Compound  Symmetry  Functional  Remark  Magnetic moment [μB per atom]
YAu2  Imma  r²SCAN  -  0.00
Ta2Os  P-3m1  GGA-PBE  -  0.00
lithium manganese iron fluoride (LiMnFeF6)  P312  r2SCAN+U  -  0.00
Zr-Nb-V compound ZrNbV4  F-43m  GGA-PBE  -  0.00
Sc-Ga compound ScGa3  Pmmn  r²SCAN  -  0.00
FeSb2O6  P42/mnm  GGA-PBE  -  0.47
Dy-Pd-Pt-In compound DyPdPtIn  P4/nmm  GGA-PBE  4f moments left out  0.00
titanium rhodium arsenide (TiRhAs)  P-62m  r2SCAN+rVV10  -  0.00
N2IO6Br  P1  r2SCAN+D4  -  0.00
CsLaCdTe3  R3m  r²SCAN  -  0.00
palladium platinum sulfide (PdPtS2)  P-4m2  r²SCAN  -  0.00
lead lutetium selenide (PbLu2Se4)  C2/m  r2SCAN+rVV10  -  0.00
Rb2Ni3Se4  P63/mmc  GGA-PBE  -  0.00
calcium nickel fluoride (CaNiF5)  C2/m  r2SCAN+U  -  0.14
Y-Ni-Sn compound Y2Ni2Sn  P4/mbm  r²SCAN  -  0.00
lutetium indium oxide (Lu3InO6)  P21/c  HSE  -  0.00
barium silver arsenide (BaAg2As4)  I4/mmm  r2SCAN+rVV10  -  0.00
dysprosium oxide (Dy2O3)  P6322  r²SCAN  4f moments left out  0.00
potassium calcium yttrium selenide (KCaYSe3)  P21/m  r2SCAN+rVV10  -  0.00
lithium nickel oxide (LiNiO2)  C2/c  HSE  -  0.25
rubidium calcium titanium fluoride (Rb2CaTiF6)  Fm-3m  r²SCAN  -  0.20
perovskite ZrLaO2N  -  r²SCAN  -  0.00
cesium manganese selenide (Cs2MnSe4)  I-42d  r²SCAN  -  0.00
cesium thallium copper fluoride (Cs2TlCuF6)  Fm-3m  GGA-PBE  -  0.00